Computed values

At the r²SCAN level, the (110) surface of Ga2Al3O8 (C2/m) (14.5 Å film) shows an E_surf of 1.90 J/m2. At the PBEsol level, the (100) facet of LiAgSO4 (I-4, tetragonal) (film thickness 12.7 Å) shows an E_surf of 0.30 J/m2. According to PBEsol, the (10-10) facet of Sc2Zr3N4 (P-3m1, trigonal) (film thickness 5.6 Å) has an E_surf of 2.70 J/m2. At the SevenNet-0 (machine-learned potential) level, the (10-10) surface of Pt3Cu2 (P-3m1) (7.0 Å film) shows an E_surf of 1.91 J/m2. At the PBEsol level, the (010) facet of Cs2Pb2STe2 (C2/m, monoclinic) (film thickness 13.1 Å) shows an E_surf of 0.19 J/m2. At the rev-vdW-DF2 level, the (11-20) facet of SnHgS2 (P-3m1, trigonal) (film thickness 9.1 Å) shows an E_surf of 0.50 J/m2. At the PBEsol level, the (100) facet of TaIr2Cu (I4/mmm, tetragonal) (film thickness 5.9 Å) shows an E_surf of 3.14 J/m2. At the r²SCAN level, the (010) facet of AgGaS2 (Pmn21, orthorhombic) (film thickness 15.8 Å) shows an E_surf of 0.31 J/m2. According to rev-vdW-DF2, the (100) facet of B3N2P (I-4m2, tetragonal) (film thickness 4.2 Å) (remark: doubtful: it includes the strain energy of another functional's geometry) has an E_surf of 1.96 J/m2. At the PET-OMat-S (machine-learned potential) level, the (0001) surface of Pd (R-3m) (4.5 Å film) shows an E_surf of 1.27 J/m2. Measurements on Pd (fcc, Fm-3m) find a mean surface energy of 2.1 J/m². According to PBEsol, the (100) surface of Y4SiSe3 (I4/mmm) (8.6 Å film) has an E_surf of 0.67 J/m2. According to LDA, the (10-10) facet of Au3Ag3Al2 (P-62m, hexagonal) (film thickness 18.8 Å) (remark: doubtful: it includes the strain energy of another functional's geometry) has an E_surf of 1.57 J/m2. At the r²SCAN level, the (11-20) surface of Ga3NPSb (P3m1) (3.7 Å film) shows an E_surf of 0.14 J/m2. According to r²SCAN, the (10-10) facet of Ru2Ir (P-3m1, trigonal) (film thickness 4.7 Å) has an E_surf of 2.86 J/m2. At the PET-OMAD-S (machine-learned potential) level, the (110) facet of BaY4In5 (P4/mmm, tetragonal) (film thickness 8.0 Å) shows an E_surf of 0.79 J/m2. According to PBEsol, the (110) facet of CrIr5 (Amm2, orthorhombic) (film thickness 5.7 Å) (remark: doubtful) has an E_surf of 3.27 J/m2.